First-principles data

r²SCAN+rVV10 run on pyrochlore Bi2Ir2O7(111)/wurtz-stannite Cu2CdSiS4(010) stack (remark: this method failed a lab check: work of separation) finished: work of separation = 1.25 J/m²